First-principles data

r²SCAN+rVV10 predicts that a neutral Ag-on-In antisite defect in tetragonal In2AgMg9 (P4/mmm) (48-site supercell, all Δμ = 0 relative to the elemental phases) (remark: doubtful: it includes the strain energy of another functional's geometry) has a formation energy of 0.27 eV.

r²SCAN+D3(BJ)-ATM gives a neutral Li-on-Ta antisite defect in cubic Ta3Ba4LiO12 (Im-3m) (40-site supercell, all Δμ = 0 relative to the elemental phases) (remark: doubtful) a formation energy of 12.17 eV.

GGA-PBEsol gives rhombohedral GaIrCaBa (R3m) a density of electronic states g(E) within roughly 0.4 eV on either side of the Fermi level of 0.820 states/eV per atom.

r²SCAN predicts that the hexagonal In3Ti3Sc (0001) surface (P63/m) (4.7 Å thick film) has a surface energy per unit area of 1.24 J/m2.

r²SCAN predicts that tetragonal Cu5Au4Pt (P4/mmm) has a density of electronic states g(E) within roughly 0.2 eV on either side of the Fermi level of 0.299 states/eV per atom.

HSE predicts that the orthorhombic SnPb4Te5 (100) surface (Immm) (4.5 Å thick film) has a calculated E_gap of 1.48 eV. Experiment gives Pb0.8Sn0.2Te (alloy, Fm-3m) a band gap of 0.21 eV (300 K, p-type, electrolyte contact, near-surface region, capacitance-voltage extrapolation).

r²SCAN+SOC gives tetragonal TaTi2Ge (P4/mmm) a density of electronic states g(E) within roughly 0.2 eV on either side of the Fermi level of 0.734 states/eV per atom and a ⟨vF⟩ of 3.038 10⁵ m/s.

PET-MAD-S 1.6 (machine-learned potential) gives tetragonal Al4Ga2PtLa (P4/mmm) an atomic volume of 18.9 Å³/atom.

r²SCAN gives triclinic Zn6S2TeSe3 (P1) an E_f of -0.82 eV atom⁻¹.

HSE predicts that tetragonal CuPt2Y (I4/mmm) has a calculated E_gap of 0.00 eV.

r²SCAN gives a neutral He interstitial in TiNi2Al5 (I4/mmm) (32-atom cell) a largest host-atom relaxation distance of 0.211 Å.

GGA-PBEsol gives a Mn dopant on an Al site in tetragonal AlPt3 (I4/mcm) (substituted fraction x = 1/8) a substitutional energy of 1.90 eV.